Formula, Case, Theory, Remark, Energy barrier for hopping into an adjacent Ni vacancy [eV]
tantalum in place of an nickel atom in amorphous Ni55W45, mean over sites, PBEsol on r²SCAN geometries, not checked against measurements; a learned potential made the glass; only 1 site gave a value; sites were chosen for an easy hop of the host's atom, 0.09